Simulation summary

Within CCSD(T)//ωB97X-D3(BJ), the gas-phase dissociative electron attachment e⁻ + ZrF4(AsH3) → ZrF4⁻ + AsH3 (remark: not checked against measurements) is found to have a thermochemical threshold energy at 0 K of -0.26 eV.
Within r²SCAN-D4//ωB97X-D3(BJ), the gas-phase dissociative electron attachment e⁻ + Sb(SiMe3)Cl2 → Sb(SiMe3)Cl⁻ + Cl (remark: not checked against measurements) is found to have a thermochemical threshold energy at 0 K of 1.68 eV.
the gas-phase dissociative electron attachment e⁻ + Cr(CO)4(CNMe) → Cr(CO)4⁻ + CNMe (CNMe: methyl isocyanide) was studied in r²SCAN-D4//ωB97X-D3(BJ) (remark: not checked against measurements), where its thermochemical threshold energy at 0 K equals 0.01 eV.
the gas-phase dissociative ionization e⁻ + BMe2(OPh) → BMe(OPh) + CH3⁺ + 2 e⁻ was studied in B2GP-PLYP-D3(BJ)//ωB97X-D3(BJ) (remark: not checked against measurements), where its thermochemical threshold energy at 0 K equals 14.13 eV.
Within r²SCAN-D4//ωB97X-D3(BJ), the gas-phase dissociative ionization e⁻ + Ni(allyl)(hfac) → Ni(allyl) + hfac⁺ (rearranged) + 2 e⁻ (hfac: hexafluoroacetylacetonato) (remark: not checked against measurements) is found to have a thermochemical threshold energy at 0 K of 15.38 eV.
the gas-phase dissociative ionization e⁻ + PtCl2(PMe3) → PtCl2 + PMe3⁺ + 2 e⁻ was studied in r²SCAN-D4//ωB97X-D3(BJ) (remark: not checked against measurements), where its thermochemical threshold energy at 0 K equals 10.46 eV.
Within CCSD(T)//ωB97X-D3(BJ), the gas-phase ion-pair formation e⁻ + Al(OEt)3 → Al(OEt)2⁻ + OEt⁺ (rearranged) + e⁻ (remark: not checked against measurements) is found to have a thermochemical threshold energy at 0 K of 9.71 eV.
Within r²SCAN-D4//ωB97X-D3(BJ), the gas-phase dissociative electron attachment e⁻ + AsMe2(tBu) → AsMe(tBu) + CH3⁻ (remark: not checked against measurements) is found to have a thermochemical threshold energy at 0 K of 2.65 eV.
Within ωB97M-V//ωB97X-D3(BJ), the gas-phase electron-impact dissociative ionization e + WCl5(NiPr2) → WCl5⁺ + NiPr2 + 2e (remark: not checked against measurements) is found to have a thermochemical threshold energy at 0 K of 10.51 eV.
Within PBE0-D3(BJ)//ωB97X-D3(BJ), the gas-phase ion-pair formation e⁻ + Nb(O)HEt2 → NbHEt2⁺ + O⁻ + e⁻ (remark: not checked against measurements) is found to have a thermochemical threshold energy at 0 K of 12.37 eV.
the gas-phase ion-pair formation e⁻ + CoCp(CO)(NCMe) → CoCp(NCMe)⁻ + CO⁺ + e⁻ (NCMe: acetonitrile) was studied in PBE0-D3(BJ)//ωB97X-D3(BJ) (remark: not checked against measurements; the double hybrid and the other functionals disagree; a ground state's spin is unsure), where its thermochemical threshold energy at 0 K equals 14.15 eV.
Within B2GP-PLYP-D3(BJ)//ωB97X-D3(BJ), the gas-phase dissociative ionization e⁻ + Si(OMe)3(acac) → Si(OMe)3 + acac⁺ (rearranged) + 2 e⁻ (acac: acetylacetonato) (remark: not checked against measurements) is found to have a thermochemical threshold energy at 0 K of 12.76 eV.
the gas-phase dissociative ionization e⁻ + SnCl2(OMe2) → SnCl2⁺ + Me2O + 2 e⁻ was studied in CCSD(T)//ωB97X-D3(BJ) (remark: not checked against measurements), where its thermochemical threshold energy at 0 K equals 10.78 eV.
Within r²SCAN-D4//ωB97X-D3(BJ), the gas-phase dissociative electron attachment e⁻ + Co(EtCp)F → CoF⁻ + EtCp (remark: not checked against measurements) is found to have a thermochemical threshold energy at 0 K of 2.00 eV.
the gas-phase dissociative ionization e⁻ + SbMe2(NEtMe) → SbMe(NEtMe)⁺ + CH3 + 2 e⁻ was studied in ωB97M-V//ωB97X-D3(BJ) (remark: not checked against measurements), where its thermochemical threshold energy at 0 K equals 8.79 eV.
Within PBE0-D3(BJ)//ωB97X-D3(BJ), the gas-phase dissociative electron attachment e⁻ + CrO2(NEtMe)2 → CrO(NEtMe)2⁻ + O (remark: not checked against measurements; the double hybrid and the other functionals disagree) is found to have a thermochemical threshold energy at 0 K of 3.30 eV.
Within ωB97M-V//ωB97X-D3(BJ), the gas-phase dissociative ionization e⁻ + CoCp(SMe2) → Co(SMe2)⁺ + Cp + 2 e⁻ (remark: not checked against measurements) is found to have a thermochemical threshold energy at 0 K of 9.28 eV.
the gas-phase ion-pair formation e⁻ + CrO2(OEt)2 → CrO(OEt)2⁺ + O⁻ + e⁻ was studied in B2GP-PLYP-D3(BJ)//ωB97X-D3(BJ) (remark: not checked against measurements; the double hybrid and the other functionals disagree; spin-contaminated), where its thermochemical threshold energy at 0 K equals 13.22 eV.
the gas-phase dissociative ionization e⁻ + PtMe2(PMe3) → PtMe2⁺ + PMe3 + 2 e⁻ was studied in B2GP-PLYP-D3(BJ)//ωB97X-D3(BJ) (remark: not checked against measurements), where its thermochemical threshold energy at 0 K equals 10.31 eV.
Within ωB97M-V//ωB97X-D3(BJ), the gas-phase dissociative ionization e⁻ + Ni(NMe2) → Ni + NMe2⁺ (rearranged) + 2 e⁻ (remark: not checked against measurements; the double hybrid and the other functionals disagree) is found to have a thermochemical threshold energy at 0 K of 8.00 eV.
the gas-phase ion-pair formation e⁻ + SiCl4(NHMe2) → SiCl3(NHMe2)⁺ + Cl⁻ + e⁻ was studied in CCSD(T)//ωB97X-D3(BJ) (remark: not checked against measurements), where its thermochemical threshold energy at 0 K equals 5.62 eV.
Within B2GP-PLYP-D3(BJ)//ωB97X-D3(BJ), the gas-phase dissociative ionization e⁻ + W(CO)5(thf) → W(CO)5 + THF⁺ + 2 e⁻ (thf: tetrahydrofuran) (remark: not checked against measurements) is found to have a thermochemical threshold energy at 0 K of 10.77 eV.
Within r²SCAN-D4//ωB97X-D3(BJ), the gas-phase dissociative electron attachment e⁻ + Hf(allyl)(NMe2)3 → Hf(allyl)(NMe2)2⁻ + NMe2 (remark: not checked against measurements) is found to have a thermochemical threshold energy at 0 K of 3.00 eV.
dissociative electron attachment to gas-phase WOCl4(py) yielding WOCl4⁻ and pyridine (py: pyridine) was studied in r²SCAN-D4//ωB97X-D3(BJ) (remark: not checked against measurements), where its thermochemical threshold energy at 0 K equals -2.38 eV.
the gas-phase dissociative ionization e⁻ + In(SiMe3)Cl2 → InCl2 + SiMe3⁺ + 2 e⁻ was studied in CCSD(T)//ωB97X-D3(BJ) (remark: not checked against measurements), where its thermochemical threshold energy at 0 K equals 9.13 eV.
electron-impact ionization of gaseous TeH(hmds) with loss of the hmds ligand as a neutral, giving TeH⁺ and 2 outgoing electrons (hmds: bis(trimethylsilyl)amido) was studied in PBE0-D3(BJ)//ωB97X-D3(BJ) (remark: not checked against measurements), where its thermochemical threshold energy at 0 K equals 11.32 eV.
Within B2GP-PLYP-D3(BJ)//ωB97X-D3(BJ), the gas-phase dissociative electron attachment e⁻ + Se(NH2)(NEt2) → Se(NEt2) + NH2⁻ (remark: not checked against measurements) is found to have a thermochemical threshold energy at 0 K of 1.44 eV.
the gas-phase dissociative electron attachment e⁻ + PhPO3H2 → C6H6O2P⁻ (SMILES O=[P](O)c1ccccc1) + OH (parent molecule: phenylphosphonic acid) was studied in CCSD(T)//ωB97X-D3(BJ) (remark: not checked against measurements), where its thermochemical threshold energy at 0 K equals 2.94 eV.
the gas-phase dissociative electron attachment e⁻ + Mg(SiMe3)2 → Mg(SiMe3) + SiMe3⁻ was studied in ωB97M-V//ωB97X-D3(BJ) (remark: not checked against measurements), where its thermochemical threshold energy at 0 K equals 1.45 eV.
Within r²SCAN-D4//ωB97X-D3(BJ), dissociative electron attachment to gas-phase YCl3(py) yielding YCl3⁻ and pyridine (py: pyridine) (remark: not checked against measurements) is found to have a thermochemical threshold energy at 0 K of 0.03 eV.
Within B2GP-PLYP-D3(BJ)//ωB97X-D3(BJ), the gas-phase dissociative electron attachment e⁻ + SiMe3(hfac) → SiMe2(hfac) + CH3⁻ (hfac: hexafluoroacetylacetonato) (remark: not checked against measurements) is found to have a thermochemical threshold energy at 0 K of 1.57 eV.
Within r²SCAN-D4//ωB97X-D3(BJ), the gas-phase ion-pair formation e⁻ + SeMe(NiPr2) → SeMe⁻ + NiPr2⁺ (rearranged) + e⁻ (remark: not checked against measurements) is found to have a thermochemical threshold energy at 0 K of 4.82 eV.